Calculations on a 3-monolayer-thick MoS2 film stacked AbA/BcB/CbC from bottom to top (site letters run upward through the stack, cations lowercase and anions uppercase) with r2SCAN+rVV10 (remark: not checked against measurements) yield an interlayer E_bind (per interface) of 22.02 meV/Å^2, an electrostatic potential jump from the vacuum below to the vacuum above of -55.5 mV and an out-of-plane 2D polarisation (positive upwards) of -0.491 pC/m. Calculations on a 5-layer stack of WS2 in AbA CaC BcB CbC BcB stacking (site letters run upward through the stack, cations lowercase and anions uppercase) with r2SCAN+rVV10 (remark: not checked against measurements) yield an interlayer E_bind (per interface) of 22.52 meV/Å^2, an electrostatic potential jump from the vacuum below to the vacuum above of 110.0 mV and an out-of-plane 2D polarisation (positive upwards) of 0.974 pC/m.